Task: estimate the r²SCAN + a Boltzmann size-effect model result for B2 ZnAg ((001) single crystal, transport along [100], fully diffuse surface scattering (p = 0)) (remark: not checked against measurements; its bulk resistivity comes from a calculation that missed its lab check).
Answer: 295 K resistivity of a 5 nm-thick film 13.3 μΩ-cm, 295 K resistivity of a 10 nm-thick film 9.43 μΩ-cm and 295 K resistivity of a 20 nm-thick film 7.36 μΩ-cm

Q: What does transition-state theory on r²SCAN+rVV10 (no better than guessing on published processes) give for the initial uptake of SiH3(NSi2H6) with no inhibitor on Si(100)-(2×1), with one H on each dimer atom versus amorphous SiO2 with 4.1 OH per nm² (precursor at 10 Pa) (remark: this method missed its lab check on sticking probabilities; first steps on ideal surfaces, not a film's selectivity; one patch of a glass that a learned potential made; the slab has a lower form; this approach missed its lab check on selectivity)?
A: The log10 uptake rate ratio (H-terminated Si/SiO2) at 150 °C is -16.0, the log10 uptake rate ratio (H-terminated Si/SiO2) at 250 °C is -12.7 and the log10 uptake rate ratio (H-terminated Si/SiO2) at 350 °C is -10.4.

Q: What does DFT-HSE06 give for 4% biaxially tensile-strained free-standing ML 2H-WSe2 containing one O_Se defect (remark: not checked against measurements)?
A: The defect formation energy in the neutral charge state, with chemical potentials set by O2 gas and solid Se is -0.72 eV.

Q: What does r²SCAN (VASP) give for Al_Si at a single Shockley stacking fault (1SSF) of type (3,1) on (0001) in SiC (P6_3mc) (4H host, Zhdanov sequence running toward the Si-terminated surface, -1 charge state, energy zero at its bulk hexagonal site on the polar SF's lower-energy side) (remark: not checked against measurements; uncertain by about 0.005 eV from the potential step across the fault)?
A: The site energy E_site in cubic (ABC) stacking at a distance of 0.9 Å from the central plane of the fault in the anion-face direction is 0.012 eV, the site energy at 1.6 Å from the fault center toward the cation face (hexagonal stacking) is -0.064 eV, the site energy E_site in cubic (ABC) stacking at a distance of 3.5 Å from the central plane of the fault in the anion-face direction is 0.022 eV, the site energy at 4.1 Å from the fault center toward the cation face (hexagonal stacking) is -0.059 eV and the site energy E_site in cubic (ABC) stacking at a distance of 13.5 Å from the central plane of the fault in the anion-face direction is 0.016 eV.

Task: estimate the DFT-HSE06 result for an interstitial Ti atom in m-HfO2 (M_tot = 0 μ_B at q = +2, M_tot = 1 μ_B at q = +1) (remark: the spin is unsure).
Answer: trap level E_t − E_v (+2/+1) 4.15 eV and trap depth E_c − E_t (+2/+1) 1.57 eV

Task: estimate the scalar-relativistic ωB97M-V result for an isolated pair of neutral Ne and Se atoms (lowest electronic state found, relative to the separate atoms) (remark: not checked against measurements).
Answer: E_int at R = 0.45 Å 939.0 eV, E_int at R = 0.5 Å 696.6 eV, E_int at R = 0.6 Å 408.7 eV, E_int at R = 0.7 Å 244.3 eV, E_int at R = 0.8 Å 144.3 eV and E_int at R = 0.9 Å 85.71 eV

Q: What does r²SCAN+rVV10 give for InMe3 adsorbed on bare Si0.5Ge0.5(100), with buckled dimers (p(2×2)) (coverage 0.82 per nm², reacted: split into InCH3 (on Ge and Si), CH3 (on Ge) and CH3 (on Si), 2 In-C bonds opened) (remark: one random arrangement of the alloy)?
A: The non-local dispersion part of the adsorption energy is -0.39 eV.

Task: estimate the HSE06 on r²SCAN geometries result for an O atom (bonded to 3 In and 1 Zn; 3.32 Å from the defect) at an O vacancy holding one H (charge +1; as H on metal; the missing O was bonded to 2 In and 1 Zn; nearest metals Zn at 2.1 Å, In at 2.1 Å, In at 2.1 Å, Ga at 3.0 Å and Zn at 3.5 Å) in a-InGaZnO4 obtained at a quenching rate of 3 K ps⁻¹ (remark: such values missed their lab check; a learned potential made the glass).
Answer: ¹⁷O quadrupole coupling C_Q (eQV_zz/h) -2.75 MHz

Q: What does HSE06 (partly with r²SCAN force constants) + T-matrix and Boltzmann transport give for P at the Si position in β-Si3N4 (defect charge -1, off-center P resembling an interstitial next to a vacancy, scattering by free carriers excluded, mean over crystal directions) (remark: the same calculation in r2SCAN missed its lab check on dopants that give free carriers; the defect's scattering is probably a little low; this method makes the pure crystal's conductivity far too high)?
A: The lattice thermal conductivity (LTC) with 1 × 10^17 defects/cm^3 at T = 300 K is 204 W m-1 K-1, the lattice thermal conductivity κ_L (300 K, 1e18 defects/cm³) is 202 W m-1 K-1, the lattice thermal conductivity at 300 K for a defect concentration of 1 × 10¹⁹ cm⁻³ is 182 W m-1 K-1, the lattice thermal conductivity κ_L (300 K, 1e20 defects/cm³) is 113 W m-1 K-1 and the phononic thermal conductivity at 300 K with 1 × 10²¹ defects per cubic centimetre is 45.7 W m-1 K-1.

Task: estimate the rev-vdW-DF2 result for substitutional Pt at the Si site 3.0 Å below the Co/Si-terminated CoSi(100) surface.
Answer: height of Pt relative to the top atomic plane of the clean surface -2.93 Å, displacement Δr of Pt from its nominal lattice site 0.06 Å, shortest Pt–Co distance 2.49 Å, shortest Pt–Si distance 2.59 Å, Pt Bader charge -0.81 e and maximum displacement of the host atoms 0.34 Å

Q: What does ωB97M-V//ωB97X-D3(BJ) give for gaseous IF5 (name: iodine pentafluoride) (remark: not checked against measurements)?
A: The vertical ionization energy is 13.08 eV, the IP_ad is 12.61 eV, the electron affinity (vertical) is 0.50 eV and the E(neutral) − E(anion) at the anion's equilibrium geometry is 4.52 eV.

Q: What does PBEsol on HSE06 geometries give for Na at the Ga position in hexagonal GaN (charge +1, spin 3/2, about C3v symmetry, nucleus: Ga with 4 N at 1.93 to 1.94 Å, 1.94 Å from the atom with the most spin, mean of 6 alike) (remark: the isotropic part lacks core polarization)?
A: The ⁶⁹Ga isotropic hyperfine coupling is -25.4 MHz and the b(⁶⁹Ga) (axial hf term, A∥ = a + 2b) is 0.69 MHz.

Q: What does r²SCAN+rVV10 give for the reaction HfCp2Cl2 → HfC10H10Cl* + Cl* (HfCp2Cl2 = dichlorobis(cyclopentadienyl)hafnium) on amorphous Ta2O5 with 4.7 OH per nm² (1.27 nm² cell) (remark: one patch of a glass that a learned potential made; the slab has a lower form)?
A: The Hf–Cl separation at the saddle point for the bond that breaks is 2.52 Å and the lower bound on the saddle-point imaginary frequency is 27 cm^-1.

Task: estimate the DFT-r2SCAN result for an interstitial Cl atom in ZrAl3 (I4/mmm) (tetragonal D0₂₃ phase, Pearson symbol tI16) (remark: a host atom left its site as it relaxed).
Answer: point-defect relaxation volume from a 200-site supercell calculation 25.7 Å3, separation between the defect atom and its nearest Al neighbour 2.21 Å and net atomic charge of the Cl defect atom from Bader analysis -1.34 e

Q: What does rev-vdW-DF2//r²SCAN+rVV10 give for the reaction Cu* + 2 H(Me2amd)(g) → Cu(Me2amd)2(g) + H2(g) (Me2amd = N,N'-dimethylacetamidinate) at the added Cu atom (originally bonded to 3 Cu) on Cu(111) surface with an adatom (simulation cell with a 1.37 nm² cross-section parallel to the surface) (remark: not checked against measurements)?
A: The ΔE_rxn per atom removed (overall reaction) is 1.31 eV.

Task: estimate the harmonic transition-state theory on rev-vdW-DF2 result for the reaction chain-C6* → 2 CCC* on Si-terminated MnP-type RhSi(011) (axes b < a < c) (chain-C6: a chain of bare carbon atoms) (remark: this method missed its lab check on barriers).
Answer: log10 of the forward rate constant in s⁻¹ at 200 °C 0.0, log10 of the forward rate constant in s⁻¹ at 300 °C 2.2, log10 of the forward rate constant in s⁻¹ at 400 °C 3.8 and log10 k_b (s⁻¹ per site, unit coverages) at 300 °C 9.8

Q: What does ωB97M-V/SMD//B3LYP-D4 give for the aqueous cleavage of the Si-Cl bond of Si(OSiH3)2(OH)-Cl (a cluster model of SiO2 with leftover Cl) by acid hydrolysis with H3O⁺ (extra explicit waters: 3, etchant: 1 M, mechanism: associative) (remark: this method missed its lab check; probably too high, as the hydronium must stay beside the bond)?
A: The free energy of the pre-reaction complex with respect to the isolated reactants at 25 °C is 38.7 kJ/mol, the ΔG‡(TS1) vs. separated reactants (Si–O formation, 25 °C) is 64.6 kJ/mol, the Gibbs free energy of the intermediate (adduct) relative to the separated reactants at 25 °C is 57.5 kJ/mol, the G(TS2) − G(separated reactants) for Si–Cl bond breaking with H transfer at 25 °C is 69.6 kJ/mol and the relative free energy of the product complex (PC) at 25 °C, with the sum of the isolated reactants set to zero is 31.6 kJ/mol.

Q: What does r²SCAN+rVV10 give for a shorted MIM capacitor with a wurtzite Al0.67Sc0.33N(0001) dielectric and Pt(111) electrodes (film: 6 cation layers, single domain, alloy ordering: zigzag minority-cation chains, electrodes: FCC Pt strained to film, interfaces: abrupt) (remark: not checked against measurements)?
A: The mean out-of-plane polar cation–anion off-centring in the bulk material is 0.50 Å.

Q: What does r²SCAN+rVV10 give for OH on the (101) surface of α-cristobalite SiO2 carrying 4.9 Si–CH3 groups per nm² (non-dissociative adsorption, θ = 0.61 nm⁻²) (remark: at best metastable, as a reacted form is lower in r2SCAN+rVV10)?
A: The shortest O-H···O hydrogen bond length, from the adsorbate's H to the acceptor is 2.16 Å and the maximum adsorption-induced O–H bond length change is 0.005 Å.

Task: estimate the scalar-relativistic LDA result for a pair of neutral Pd and Ir atoms in vacuum (lowest-lying state found, central collision (b = 0), energy in the centre-of-mass frame) (remark: not checked against measurements; lacks spin-orbit coupling, which matters here).
Answer: apsis of the collision at 1 eV 1.791 Å, apsis of the collision at 3 eV 1.731 Å, apsis of the collision at 10 eV 1.603 Å, apsis of the collision at 30 eV 1.424 Å and apsis of the collision at 100 eV 1.187 Å

Q: What does optB88-vdW//rev-vdW-DF2 give for SiCl2N(CH3)2 on the Si-terminated (110) surface of Mo3Si (remark: the same calculation in rev-vdW-DF2 missed its lab check)?
A: The E_form relative to CH4, NH3, SiH4, HCl and H2 gases is -2.05 eV.

Q: What does ωB97M-V/SMD//B3LYP-D4 with no outer waters give for the aqueous species Sr(C2H4O7P2)(H2O)5²⁻ (distorted square antiprismatic, singlet, ligand bound by 1 alcohol OH and 2 phosphoryl O, protonated at coordinated alcohol O; ligand, in any protonation state: 1-hydroxyethane-1,1-diphosphonate)?
A: The lowest Wiberg bond order from Sr to the ligand's phosphoryl O is 0.05, the highest Wiberg bond order from Sr to the ligand's phosphoryl O is 0.07, the Wiberg bond order from Sr to the ligand's alcohol OH is 0.04, the lowest Sr–O(H2O) WBI is 0.04 and the max. WBI(Sr–OH2) is 0.05.

Q: What does RPBE//rev-vdW-DF2 give for the dissociation of adsorbed SiCl2SiCl3 into adsorbed SiCl3 and SiCl2 on Si-terminated hexagonal MoSi2(10-11) (remark: not checked against measurements)?
A: The reaction energy with each species adsorbed separately is -0.77 eV.

Task: estimate the ωB97M-V/SMD//B3LYP-D4 with no outer waters and a literature proton hydration energy result for the aqueous equilibrium [GaF3(H2O)3] ⇌ [GaF3(OH)(H2O)2]⁻ + H⁺ (remark: this method missed its lab check; the method's mean absolute error on like measurements is 4.1 log units).
Answer: pK_a at 25 °C 6.0 and standard molar Gibbs energy of reaction at 25 °C 34.0 kJ/mol

Q: What does r²SCAN on r²SCAN+rVV10 geometries give for the 4-cation-layer free-standing (111) slab of cubic P-43m ZrO2 (bare slab, symmetry preserved) (remark: not checked against measurements)?
A: The parent-crystal ΔE vs. bulk monoclinic (P21/c) is 112.2 meV per cation.

Q: What does HSE06 + transition-state theory with r²SCAN prefactors give for oxygen vacancy (V_O) in amorphous indium gallium zinc oxide with In:Ga:Zn = 2:1:2 (structure 7, 161 atoms per cell) (remark: a learned potential made the glass; not checked against measurements; the highest saddle's energy is only estimated)?
A: The log10 D_eff [cm²/s] (T = 100 °C, E_F = CBM, trapping at q = 0) is -19.0, the log10 D_eff [cm²/s] (T = 200 °C, E_F = CBM, trapping at q = 0) is -15.1, the log10 D_eff [cm²/s] (T = 300 °C, E_F = CBM, trapping at q = 0) is -12.6 and the log10 D_eff [cm²/s] (T = 400 °C, E_F = CBM, trapping at q = 0) is -10.9.

Task: estimate the ωB97X-D3(BJ) result for gaseous CFBr (name: bromofluoromethylene).
Answer: d(C–F) 1.292 Å, d(C–Br) 1.916 Å and bromine–carbon–fluorine angle 107 degrees

Task: estimate the DFT-r2SCAN result for a N-on-B antisite defect in c-BN (q = 0) (remark: such values missed their lab check, which had only other elements).
Answer: initial-state contribution to the B 1s XPS binding-energy shift from the pristine crystal, averaged over 3 atoms 2.3 Å from the defect centre 0.09 eV, initial-state contribution to the B 1s XPS binding-energy shift from the pristine crystal, averaged over 6 atoms 2.6 Å from the defect centre 0.36 eV and initial-state contribution to the B 1s XPS binding-energy shift from the pristine crystal, averaged over 3 atoms 2.9 Å from the defect centre -0.75 eV

Q: What does PBE0-D3(BJ)/SMD//B3LYP-D4 give for the aqueous cleavage of the Si-H bond of SiH3-H by water (3 further explicit waters, in pure water, direct path with no adduct) (remark: this method missed its lab check; the change with temperature is unreliable)?
A: The log10 of the Eyring rate constant per bond (s⁻¹) in pure water at 80 °C is -5.8 and the log10 of the Eyring rate constant per bond (s⁻¹) in pure water at 160 °C is -3.7.

Task: estimate the ωB97M-V/SMD//B3LYP-D4 result for Ge–Ge bond scission by OH⁻ in water for the germanium model cluster GeH2(OH)–GeH3 (extra explicit waters: 3, etchant: 1 M, mechanism: associative) (remark: this method missed its lab check; ωB97M-V's barriers for Ge and SiGe are far above those from measured etch rates).
Answer: largest free energy barrier at 25 °C measured from the reactants or any preceding minimum 78.4 kJ/mol, log10 of the reaction rate per bond in 1/s from the Eyring equation at 25 °C with 1 M etchant -0.9 and log_10 of the per-bond second-order Eyring rate constant (M⁻¹ s⁻¹) at 25 °C in the dilute limit -0.9

Q: What does r²SCAN-D4//ωB97X-D3(BJ) give for the gas-phase diatomic IrI dissociating to Ir + I (remark: not checked against measurements; includes a large, rough spin-orbit shift)?
A: The BDE at 0 K is 2.76 eV.

Q: What does LDA on r²SCAN+rVV10 geometries give for an MFM capacitor of tetragonal (P4mm) PbTiO3 (001) with its VN(001) top and bottom electrodes shorted (17 cation planes thick, ending in TiO2, rock-salt VN strained to fit the film, abrupt single-domain model) (remark: not checked against measurements; the electrode is strained by up to 5.3%; sensitive to the k-mesh; carriers spilled into the film in r2SCAN+rVV10, so barriers and fields reflect a pinned band edge, not the interface)?
A: The internal electric field along the film normal (positive along the polarization) is -1.5 MV/cm.